Computed values

1. ordered W$_{0.5}$Mo$_{0.5}$Ge$_{0.5}$Si$_{1.5}$ [#38]: PET-MAD-S 1.6 (machine-learned potential) lowest zone-center optical phonon frequency (negative if imaginary) 164.8 1/cm
2. PtPdSi$_2$ [#26]: DFT-LDA lowest zone-center optical phonon frequency (negative if imaginary) 54.01 1/cm